Calculated properties

According to PBEsol, NbSSe in P-6m2, hexagonal (-1.5% uniaxial strain along [0001]) (remark: doubtful) has a density of states within about 0.4 eV of the Fermi level of 0.693 states/eV per atom. At the MACE-MPA-0+D3(BJ) (machine-learned potential) level, BeBrCl in Pbam shows a volume of 25.2 Å³/atom. According to SevenNet-0 (machine-learned potential), MoTaW2 in P4/mmm, tetragonal has an elastic constant C44 of 50.42 GPa, a Poisson's ratio (Hill average) of 0.417, a longitudinal speed of sound in a polycrystal of 4.625 km/s, a transverse speed of sound in a polycrystal of 1.742 km/s and an elastic Debye temperature of 231.2 K. According to PET-OMat-S (machine-learned potential), Ba2TiNbO6 in P4/mmm, tetragonal (+2% biaxial strain in the (001) plane) has an energy relative to the unstrained cell of 10.12 meV/atom and a mean in-plane stress, positive in tension of 5.804 GPa. At the vdW-DF-cx level, WVS2Se2 in P3m1, trigonal shows a density of states within about 0.2 eV of the Fermi level of 0.267 states/eV per atom, a spin polarisation near the Fermi level of -42.91 % and a largest spin moment on one atom of 0.830 μB. At the PBE+D3(BJ) level, Hf2P3I3 in Pm, monoclinic shows a shortest distance from P to its first shell of neighbours of 2.201 Å and a longest distance from P to its first shell of neighbours of 2.214 Å. At the r2SCAN level, SiGeO4 in P1, triclinic (at 2 GPa) shows a lattice constant a of 4.826 Å, a lattice constant c of 6.660 Å, a density of 2.847 g/cm³, a mean distance to the nearest neighbour of 1.645 Å, a shortest distance from Si to its first shell of neighbours of 1.607 Å and a longest distance from Si to its first shell of neighbours of 1.633 Å. At the PBE level, WZrSi2 in Pmc21 shows a density of 8.638 g/cm³, a mean distance to the nearest neighbour of 2.546 Å, a lattice constant a of 3.987 Å, a lattice constant b of 5.005 Å, a lattice constant c of 6.382 Å and a mean distance from the Zr site to its 7 nearest neighbours of 2.687 Å. According to PET-OMat-S (machine-learned potential), a sheet of TiVSe2Te2 (+2% biaxial strain in its plane) has an energy relative to the unstrained cell of 5.845 meV/atom and a mean in-plane stress, positive in tension of 1.258 N/m. According to r2SCAN, Ta2MoZn in Fm-3m (remark: doubtful) has a density of states at the Fermi level of 0.115 states/eV per atom. At the PET-OMat-S (machine-learned potential) level, Li2La2SnSi2 in Cmc21, orthorhombic shows a bulk modulus of 55 GPa. According to PBE, sodium lutetium sulfide in R-3m, rhombohedral (+1.2% shear strain between [1-100] and [11-20]) (remark: doubtful) has a mean electron effective mass of 0.53 m_e.